crystal; system; method; remark; result
clean TiN(100); "reaction [C4H7O]* + Hf(NMe2)4 → NMe2* + [C4H7O]Hf(NMe2)3* (Hf(NMe2)4 = tetrakis(dimethylamido)hafnium) at a full inhibitor layer of butanal (bound by butanal → C4H7O* + ½ H2; 5.6 per nm²), less one molecule per cell,, A = 1.78 nm², P = 10 Pa"; transition-state theory on rev-vdW-DF2//r2SCAN+rVV10; "not checked against measurements; an unconfirmed saddle; the product can fall back, so it assumes a further step that takes 1 s; with estimated vibrations"; "log10 of the net rate per site in s⁻¹, ignoring competing reactions (150 °C) -33.4; log10 of the net rate per site in s⁻¹, ignoring competing reactions (250 °C) -31.1; log10 of the net rate per site in s⁻¹, ignoring competing reactions (350 °C) -29.5"
the gas-phase reaction ZnMeBr → ZnMe + Br; -; ωB97M(2)//PBE0-D3(BJ); -; bond dissociation enthalpy at 298 K 405.9 kJ/mol
the transition state for diffusion of H into the Ru(10-10) surface; 1.4 H atoms/nm², between its most stable site on the surface and that up to 2.15 Å deep; rev-vdW-DF2; -; "vibrational frequency of H in the fixed host (lower of two modes across the path) 1590 cm⁻¹; vibrational frequency of H in the fixed host (higher of two modes across the path) 1652 cm⁻¹"
Si solute at the fcc Al Σ3 (112)[1-10] STGB; replacing Al, 1.28 solute atoms per nm²; LAK + Landauer transport; "the same calculation in r2SCAN missed its lab check on pure metals' clean boundaries; the solute changed the boundary's structure; may not be converged"; "specific resistance added to the clean boundary's -0.024 fΩ m²; specific resistance 0.327 fΩ m²; mean electron reflection probability 31.2 %; Landauer conductance per area 0.9551 ×10¹⁵ S/m²"
pair of neutral Sc and Se atoms in vacuum; minimum-energy electronic state among those found; scalar-relativistic r2SCAN; -; "highest occupied orbital energy (0.25 Å apart) -4.33 eV; highest occupied orbital energy (0.3 Å apart) -3.90 eV; highest occupied orbital energy (0.35 Å apart) -3.64 eV; highest occupied orbital energy (0.4 Å apart) -4.02 eV; highest occupied orbital energy (0.45 Å apart) -4.98 eV; highest occupied orbital energy (0.5 Å apart) -4.31 eV"
2H-tungsten disulphide; C in an interstitial position (C_i), using elemental reference phases for the atomic chemical potentials; HSE06; "a lower state may be missing; not checked against measurements"; "formation energy with Fermi level in mid gap 3.87 eV; most stable charge with Fermi level in mid gap -1 e; formation energy with Fermi level at valence band top (charge 0) 3.98 eV; formation energy with Fermi level at valence band top (charge -1) 4.66 eV; formation energy with Fermi level at valence band top (charge -2) 5.90 eV"
Sn in place of one Al atom in the top plane of the Al-terminated RuAl(100) surface; -; BEEF-vdW on rescaled rev-vdW-DF2 geometries; the same calculation in rev-vdW-DF2 missed its lab check on pure metals; "substitution energy (Sn taken from solid α-Sn, Al returned to solid Al) 0.41 eV; segregation energy (from the like site 5.8 Å deep, negative if this site is favored) -0.99 eV"
orthorhombic HfO2(100) on amorphous SiO2; "O atom (bonded to 1 Si at 1.61 Å and 1 Hf at 2.14 Å with an angle of 125°; 0.7 Å into the amorphous SiO2 from the interface) in a stack"; HSE06 ΔSCF; "atoms' shifts narrowly missed their lab check; one small model of the interface; includes this model's interface dipole"; core-level O 1s binding-energy shift (relative to the mean line inside the orthorhombic HfO2) -0.36 eV
m-phase ZrO2 (P21/c), Nb dopant at 12.5% of cation sites, compensating cation vacancies at 3.12% of cation sites; stress-free, Zr27Nb4O64 SQS supercell, one configuration; r2SCAN+rVV10; -; "mean Bader charge of Nb 2.84 e; mean Bader charge of Zr 2.68 e; mean Bader charge of O -1.31 e"
CH3Cl adsorbate on Ir(111); -; r2SCAN+rVV10//rev-vdW-DF2; the same calculation in rev-vdW-DF2 missed its lab check on binding energies; "harmonic free energy of adsorption at 10 Pa (200 °C) 0.36 eV; harmonic free energy of adsorption at 10 Pa (300 °C) 0.58 eV; harmonic free energy of adsorption at 10 Pa (400 °C) 0.80 eV"
non-crystalline In–Ga–Zn oxide with [In]:[Ga]:[Zn] = 4:2:3; O atom (neighbours Zn at 1.95 Å (which has 4 O), Zn at 1.97 Å (5 O), In at 2.29 Å (6 O), In at 2.52 Å (5 O)), quenched structure 4, no defects, broadening of 1 eV, energy axis shifted so the ZnO peak matches experiment; LAK with a full core hole on r2SCAN geometries; "such values missed their lab check; a learned potential made the glass"; "onset of the O K-edge absorption (where the cross-section reaches 0.25 Mb) 531.32 eV; centroid of the O K-edge absorption (over 528 to 548 eV) 538.05 eV; peak energy of the O K-edge absorption (1st of 2 peaks) 533.7 eV; peak energy of the O K-edge absorption (2nd of 2 peaks) 535.8 eV"
amorphous InGaZnO4 (cooled at 3 K/ps); "Ga atom (bonded to 5 O; to 4 O without the defect; 3.60 Å from the defect) at an O vacancy holding one H (charge +1; as H on metal; the missing O was bonded to 2 In and 1 Zn; nearest metals Zn at 2.1 Å, In at 2.1 Å, In at 2.1 Å, Ga at 3.0 Å and Zn at 3.5 Å)"; r2SCAN; "such values missed their lab check; a learned potential made the glass"; "quadrupole coupling C_Q of ⁷¹Ga 18.7 MHz; field-gradient asymmetry η 0.84"